{"compound": "ScGe2", "space_group": "P21/m", "method": "PBEsol", "Debye temperature ΘD from the average sound velocity [K]": 420.5}